According to PBEsol+SOC, NdNi2Sb2 in P4/nmm has a magnetic moment of 0.67 μB/atom. According to HSE, PbCd₂STe₂ (11-20) in P3m1 (slab thickness = 9.3 Å) has a calculated smallest direct gap of 2.471 eV. According to PET-MAD-S 1.6 (machine-learned potential), Ti₅In (100) in Cmmm (slab thickness = 8.2 Å) has a surface energy of 1.89 J/m2. At the r²SCAN level, a (001) surface slab of BiF₂Cl (film thickness ~14 Å, plane indexed on the ordered lattice, Br replacing the outermost F atoms) shows an electron affinity of 4.50 eV. According to HSE, Nb₆VPd in I4/mmm has a density of states within about 0.4 eV of the Fermi level of 0.767 states/eV per atom. At the r²SCAN+rVV10 level, the (100) surface of SrFeRhAs2 in I-4m2 (6.0 Å film) shows a magnetic moment of 0.49 μB/atom. At the HSE12 level, Nb₆WRh (100) in I4/mmm (slab thickness = 6.8 Å) shows a density of states within about 0.2 eV of the Fermi level of 0.731 states/eV per atom. According to GGA-PBEsol, substitutional As on the P site in EuPdP in P6₃/mmc (sublattice concentration 1/8) has a density of states within about 0.4 eV of the Fermi level of 2.482 states/eV per atom, a spin polarisation near the Fermi level of 87.30 %, a net spin moment of the cell of 52.95 μB and a largest spin moment on one atom of 6.625 μB. At the PET-OMat-S (machine-learned potential) level, Sc₃CAs in Cmcm shows a shear modulus (Hill average) of 58.39 GPa, a Young's modulus (Hill average) of 146.0 GPa, a Poisson's ratio (Hill average) of 0.250, a longitudinal speed of sound in a polycrystal of 6.435 km/s, a transverse speed of sound in a polycrystal of 3.715 km/s and an elastic Debye temperature of 473.8 K. At the WC level, WSiGe in Amm2 shows a density of states within about 0.4 eV of the Fermi level of 0.370 states/eV per atom. At the GGA-PBEsol level, TiTaSe₄ in C2/m shows a volume of 23.7 Å³/atom. At the r²SCAN+SOC level, a neutral Ti vacancy defect (site 3 of 4) in ZrNbTi₆Si₈ in P2/m (relative to the pure elements, supercell of 32 atoms) shows a formation energy of 1.72 eV. At the GGA-PBEsol level, Pt3GeBi5 in P31m shows a bulk modulus of 66 GPa. According to r²SCAN, a neutral Zr-on-Bi antisite in Zr6RuBi2 in P31m (27-atom cell) has a mean outward shift of the defect site's first shell of neighbours of 0.023 Å and a largest shift of a host atom of 0.186 Å. At the r²SCAN level, Sn substituting for Al (site 2 of 7) in Hf5Al11 in P4mm (1 in 22) shows a lattice constant a of 4.066 Å, a lattice constant c of 16.99 Å, a mean distance from the doped site to its 12 nearest neighbours of 2.955 Å and a change in volume per atom of 1.416 %. According to HSE, a neutral Se-on-Hg antisite defect (next to 4 S) in Hg₂Zn₂S₃Se in Cm (supercell of 32 atoms) has a mean outward shift of the defect site's first shell of neighbours of 0.029 Å and a largest shift of a host atom of 0.210 Å.